Calculated properties

According to r2SCAN, Ca3PBrI2 in Pm, no. 6 has a first-shell ⟨d⟩ at the Ca site of 2.936 Å. At the HSE06 level, Sr2Al3Ga5S14 in P1 shows a density of 2.958 g cm⁻³, a mean nearest-neighbour distance of 2.303 Å, a lattice parameter a of 6.832 Å, a lattice constant b of 9.894 Å, a cell parameter along the c axis of 9.906 Å and an average distance d_avg from Ga to the 4 nearest atoms of 2.284 Å. At the rVV10 level, beta-vanadium pentoxide in P2_1/m, no. 11 (+2.4% strain applied along the [100] axis) shows an energy difference ΔE with respect to the unstrained lattice of 2.711 meV atom⁻¹ and a uniaxial stress σ (positive in tension) of 2.885 GPa. At the HISS level, CaRu2Al3 in P4/mmm shows a wavenumber of the lowest-lying optical phonon at the Brillouin zone centre (negative if imaginary) of 102.4 1/cm.